Simulation summary

crystal  symmetry  system  functional  ΔE (RPBE) relative to the lower-lying structure in the trial report [meV per atom]
Li<sub>3</sub>P  Fm-3m, #225  compare: structure  RPBE against the same structure  40
NiPtGe  Pnma, #62  compare: structure  RPBE against the same structure  24